[GGA-PBEsol] η-Mn3N2 [I4/mmm], (101) surface, 5.4 Å film (remark: not the ground state; doubtful: the cells may be in different spin or electronic states, so their differences needn't come from the stated change): D(E) averaged from about 0.2 eV below to about 0.2 eV above EF = 0.730 states/eV per atom, electron spin polarization in an energy window around EF = -8.59 %, maximum spin magnetic moment on a single atom = 1.167 μ_B
[BEEF-vdW] hexagonal Hf2CSb (11-20) [P63/mmc], d_slab = 6.8 Å: D(E) averaged from about 0.2 eV below to about 0.2 eV above EF = 0.504 states/eV per atom
[r²SCAN] tetragonal NiYSiN (100) [P4/nmm], d_slab = 5.4 Å (remark: doubtful): D(E) averaged from about 0.2 eV below to about 0.2 eV above EF = 0.487 states/eV per atom
[vdW-DF] trigonal TaWN (tantalum tungsten nitride) [P3m1]: D(E) averaged from about 0.2 eV below to about 0.2 eV above EF = 0.599 states/eV per atom, average electron speed at the Fermi level = 6.084 10⁵ m/s
[GGA-PBEsol] tetragonal Co-Au-Sn compound CoAuSn4 (101) [P4/mmm], d_slab = 14.8 Å: D(E) averaged from about 0.2 eV below to about 0.2 eV above EF = 0.548 states/eV per atom
[r²SCAN] trigonal Mg-La-Pt-Al compound MgLaPt2Al2 [P-3m1]: D(E) averaged from about 0.2 eV below to about 0.2 eV above EF = 0.520 states/eV per atom
[HSE] monoclinic In2GaSb3 (indium gallium antimonide) [C2/m], (110)-oriented surface, d_slab = 8.6 Å (remark: doubtful): D(E) averaged from about 0.2 eV below to about 0.2 eV above EF = 0.249 states/eV per atom
[GGA-PBEsol] tetragonal Ir-Ni-Cu-Al compound IrNi3CuAl5 (110) [P4mm], d_slab = 8.2 Å: D(E) averaged from about 0.2 eV below to about 0.2 eV above EF = 0.459 states/eV per atom
[r²SCAN] Pd4Cu3In2 [C2/m], (001) surface, 15.9 Å film: D(E) averaged from about 0.2 eV below to about 0.2 eV above EF = 0.315 states/eV per atom
[GGA-PBEsol] monoclinic CuIn2Sb2 (copper indium antimonide) [P21/c], (001)-oriented surface, d_slab = 11.2 Å: D(E) averaged from about 0.2 eV below to about 0.2 eV above EF = 0.399 states/eV per atom
[vdW-DF-C09] YGa3Al2 [P-3m1]: D(E) averaged from about 0.2 eV below to about 0.2 eV above EF = 0.211 states/eV per atom
[r²SCAN] monoclinic Ba-Sr-Ca compound BaSr4Ca8 (010) [C2/m], d_slab = 8.5 Å: D(E) averaged from about 0.2 eV below to about 0.2 eV above EF = 1.165 states/eV per atom
[GGA-PBEsol] rhombohedral Au4In2Sb (gold indium antimonide) [R-3m], (10-11)-oriented surface, d_slab = 9.3 Å (remark: doubtful: the cells may differ in a second way, such as a distortion that only some of them made, so their differences needn't come from the stated change): D(E) averaged from about 0.2 eV below to about 0.2 eV above EF = 0.394 states/eV per atom
[LDA] hexagonal La3FeAl3Si2 (lanthanum iron aluminum silicide) [P-62m], (10-10)-oriented surface, d_slab = 18.3 Å: D(E) averaged from about 0.2 eV below to about 0.2 eV above EF = 0.504 states/eV per atom
[r²SCAN] tetragonal Ti-Mo-Co compound Ti4MoCo3 (110) [P4/mmm], d_slab = 4.3 Å (remark: doubtful): D(E) averaged from about 0.2 eV below to about 0.2 eV above EF = 0.940 states/eV per atom
[SG4] Ti-Ga compound TiGa2, (001)-oriented film, ~12 Å thick, outermost Ga replaced by In: D(E) averaged from about 0.2 eV below to about 0.2 eV above EF = 0.465 states/eV per atom